Calculated properties

## KAgBr2 [Pmmm], (3+3) SL
PBEsol results
mean distance from Ag to its 6 nearest neighbours: 2.922 Å